We ran r²SCAN+rVV10 on CoAl(110) on C(111) (diamond structure) and found that its equilibrium interfacial distance d<sub>0</sub> is 1.88 Å.

We ran DFT (r2SCAN) on amorphous Si0.6Ca0.4O1.6 on GaN (remark: a learned potential made the glass) and found that its gate insulator density ρ<sub>ins</sub> is 2.568 g/cm^3 and its electronic contribution to the insulator's dielectric constant is 2.460.

When the amorphous Si<sub>0.9</sub>Y<sub>0.1</sub>O<sub>1.95</sub>–1L WS<sub>2</sub> interface is calculated with r²SCAN with hybrid band edges (remark: a learned potential made the glass; this method failed its lab check), the conduction band offset of the insulator with respect to the semiconductor is 2.53 eV and the valence band offset of the semiconductor with respect to the insulator is 4.235 eV.

When hexagonal Ti<sub>5</sub>Si<sub>3</sub> (10-11) on mullite-type Bi<sub>2</sub>Al<sub>4</sub>O<sub>9</sub> (001) is calculated with r²SCAN+rVV10, the shortest nearest-neighbor distance across the interface is 1.81 Å and the dipole-induced potential shift at the interface is 0.51 eV.

We ran DFT (r2SCAN) on crystalline Hf<sub>3</sub>W/amorphous Al<sub>2</sub>O<sub>3</sub>, with 7 O/nm² at the interface (remark: a learned potential made the glass; this method failed its lab check) and found that its effective metal work function is 3.337 eV.

When OsB2 on InGaAs2(110) is calculated with r²SCAN with HSE06 band edges (remark: this method failed its lab check), the electron barrier height is -0.28 eV and the hole barrier height is 0.80 eV.

When a film of YC<sub>2</sub> on Ge (110) is calculated with r²SCAN with HSE06 band edges (remark: this method failed its lab check), the electron barrier height is 0.48 eV and the hole barrier height is 0.17 eV.

We ran r²SCAN+rVV10 with HSE06 band edges on a film of Cu<sub>3</sub>Au (111) on Ca-terminated CaZrO<sub>3</sub> (010) and found that its electron barrier height is 2.22 eV.

We ran r²SCAN+rVV10 on a film of Bi (0001) on ThO<sub>2</sub> (111) (remark: this method failed a lab check: a work of adhesion's change between two substrates) and found that its ideal work of separation (W<sub>sep</sub>) is 0.36 J m-2, its effective work of adhesion min(W<sub>sep</sub>, 2γ_metal) is 0.36 J m-2 and its contact angle (CA) is 82 deg.

When Im-3m Mo(111) on P3121 Se(10-10) is calculated with r²SCAN+rVV10, the shortest nearest-neighbor distance across the interface is 2.43 Å and the dipole-induced potential shift at the interface is -1.05 eV.

When monoclinic InGa<sub>3</sub>N<sub>4</sub> (010) [wurtzite (11-20)] with an orthorhombic Ge<sub>2</sub>ON<sub>2</sub> (110) overlayer is calculated with r²SCAN+rVV10 with HSE06 band edges, the valence band offset of the film with respect to the substrate is -1.48 eV and the conduction band offset of the film with respect to the substrate is 0.79 eV.

When hexagonal Zn (0001) on cubic ScPtSb (110) is calculated with r²SCAN+rVV10, the shortest nearest-neighbor distance across the interface is 2.75 Å and the dipole-induced potential shift at the interface is 0.22 eV.